Computed values

BaLaZr2AsO5 [P4/nmm], (110) surface
functional: r2SCAN
remark: may be polar
surface formation energy: 1.20 J m-2

Ti₃Si [Pm3̄m], (211) facet
functional: r2SCAN
surface formation energy: 2.08 J m-2

YPd₂Si [Pnma], (111) facet
functional: r2SCAN
surface formation energy: 1.50 J m-2

Be₂GaVN₄ [I4̄2m], (102) facet
functional: r2SCAN
surface formation energy: 2.06 J m-2

OsSbAs [Pmn2₁], (011) facet
functional: r2SCAN+rVV10
remark: may be polar
surface formation energy: 1.74 J m-2

Na₂CdTiSe₄ [Pc], (230) facet
functional: r2SCAN+rVV10
surface formation energy: 0.38 J m-2

Sr₂Ca₃Si₂N₆ [C2/m], (112̄) facet
functional: r2SCAN
surface formation energy: 1.01 J m-2

pre-perovskite PbTiO3 [I4/m], (210) surface
functional: r2SCAN
surface formation energy: 0.47 J m-2

Ni(NO3)2 [P-1], (1-10) surface
functional: r2SCAN+U+rVV10
surface formation energy: 0.31 J m-2

La₃CSb [Cmmm], (110) facet
functional: r2SCAN
surface formation energy: 0.65 J m-2

SmRh2Ge2 [P4/nmm], (112) surface
functional: r2SCAN
surface formation energy: 1.31 J m-2

La₂Y₃Ge₃ [P6₃/mcm], (101̄1) facet
functional: r2SCAN
surface formation energy: 1.06 J m-2

PdBi [P4/nmm], (001) surface
functional: optB86b-vdW
surface formation energy: 0.47 J m-2

half-Heusler TiIrAs, (110) facet
functional: r2SCAN
surface formation energy: 1.90 J m-2

Ca11CdW2O12F12 [P1], (011) surface
functional: r2SCAN+rVV10
surface formation energy: 0.94 J m-2

LiPaO3 [C2221], (130) surface
functional: r2SCAN+rVV10
surface formation energy: 0.66 J m-2

hexagonal Mg₃BN₃, (202̄1) facet
functional: r2SCAN+rVV10
remark: may be polar
surface formation energy: 1.49 J m-2

Sc₅Pd₄Pt₅ZnSn₄ [P3m1], (011̄2) facet
functional: r2SCAN
surface formation energy: 1.36 J m-2

Nb6O [P-1], (1-20) surface
functional: r2SCAN
surface formation energy: 2.20 J m-2

ZnSeO₄ [I4̄], (301) facet
functional: r2SCAN
remark: may be polar
surface formation energy: 0.52 J m-2

CaYGaSe₄ [Pnma], (101) facet
functional: r2SCAN+rVV10
surface formation energy: 0.62 J m-2

Ni6V2O9 [P-31m], (2-1-12) surface
functional: r2SCAN
surface formation energy: 1.12 J m-2

Sc3Hf4N8 [C2/m], (010) surface
functional: r2SCAN
surface formation energy: 1.38 J m-2

PrSi₂ [I4₁/amd], (105) facet
functional: r2SCAN
surface formation energy: 0.69 J m-2

NiScAlO₄ [P4₁22], (001) facet
functional: r2SCAN+U
surface formation energy: 1.72 J m-2

Hf₃Ir₂CuInSb₂ [Imm2], (132) facet
functional: r2SCAN
remark: may be polar
surface formation energy: 1.82 J m-2

BaSnN₂ [R3̄m], (101̄4) facet
functional: r2SCAN
surface formation energy: 0.33 J m-2

LiIrAl₂ [Fm3̄m], (111) facet
functional: r2SCAN
surface formation energy: 1.35 J m-2

hexagonal ZrO, (101̄1) facet
functional: PBEsol
surface formation energy: 1.72 J m-2

La2AlRuO6 [P21/c], (100) surface
functional: r2SCAN
surface formation energy: 1.41 J m-2

Ta₂O₅ [P6/mmm], (303̄1) facet
functional: r2SCAN
surface formation energy: 0.80 J m-2

Pb₆Y₂HfSn₂Te₁₃ [P1̄], (13̄0) facet
functional: r2SCAN+rVV10
surface formation energy: 0.39 J m-2